HSE06 on r2SCAN geometries predicts that an O atom (bonded to 2 Ga and 1 Zn at 1.87 to 2.02 Å) (the lower in coupling of 2 such) in non-crystalline Ga-Zn oxide of metal composition Ga:Zn = 2:1 (defect-free, quenched sample 8) (remark: such values missed their lab check; a learned potential made the glass; the sign means little, as η is near 1) has a quadrupole coupling C_Q of ¹⁷O of 3.37 MHz.
DD-RSH-CAM predicts that a F interstitial defect in rhombohedral perovskite LAO (remark: r2SCAN misplaces the host's 4f levels; a lower state may be missing; the host's gap may be too wide; this method missed its lab check) has a transition level above valence band (+1/-1) of 3.39 eV and a transition level below conduction band (+1/-1) of 3.03 eV.
r2SCAN+rVV10 predicts that a Cl atom (bonded to 2 Zn of the surface; Cl-surface Zn 2.20 to 2.52 Å) of the adsorbed product of the step TiCl3* → TiCl2* + Cl* (earlier: TiCl4 dissociates at its bond to Cl) on bare (10-10) facet of hexagonal wurtzite ZnO (coverage 0.75 per nm²) (remark: the product may have lower forms) has a height above the adsorbate-free surface's top heavy atom of 1.9 Å.
PBEsol on HSE06 geometries gives the C–Mg complex (C_Al–Mg_Al) in alpha-aluminum oxide (charge +3, spin 3/2, about C1 symmetry) (remark: the ground state is unsure) a net spin on all the Al atoms of -0.03 electrons, a net spin on all the C atoms of 0.01 electrons, a net spin on all the Mg atoms of 0.00 electrons and a net spin on all the O atoms of 3.02 electrons.
DFT (r2SCAN) gives Ti_Al at the Al-terminated θ-CuAl2(001)/O-terminated α-quartz SiO2(0001) coincidence interface (one solute atom per 1.08 nm², matched at 3:5 surface cells, rotated by 15°, SiO2 strained by 3.5% and -0.4%) (remark: this method missed its lab check; an idealized interface, with no sites tried inside the SiO2; the partner has distorted; the conductor would break within itself first; the fracture surfaces are metastable; the bare oxygen-rich face may have a lower form) a Rice-Wang change in the work of separation per solute atom (negative if embrittling) (solute on the CuAl2 fracture surface) of 0.09 eV and a change in the work of separation per area (solute on the CuAl2 fracture surface) of 0.01 J/m².
hybrid DFT (HSE06) predicts that the Be–Sc complex (Be_Ga–Sc_Ga) in gallium(III) nitride (GaN) (net spin 1 μB at charge 0 and 0 μB at charge -1) (remark: from an extrapolated curve; such values missed their lab check) has a relaxation energy (charge 0, from the geometry of charge -1) of 0.97 eV and a Huang Rhys factor (charge 0, from the geometry of charge -1) of 26.
PBEsol on HSE06 geometries gives the N–Si complex (N_Ge–Si_Ge) in germanium (Ge) (at the measured lattice, charge 0, spin 1/2, about Cs symmetry, nucleus: Ge with 4 Ge at 2.45 Å, 4.0 Å from the atom with the most spin, mean of 2 alike) a net spin on the atom (in its Voronoi cell) of 0.032 electrons.
rev-vdW-DF2 gives the band of the O-C stretch of CH3 bonded to O (one mode per cell) at the reacting site before the step OMe* → H2C=O* + H* (earlier: OMe is adsorbed alone) on bare Ru(0001) surface (1.0 nm² cell) (remark: such values missed their lab check in r2SCAN+rVV10) a harmonic wavenumber of 971 cm-1.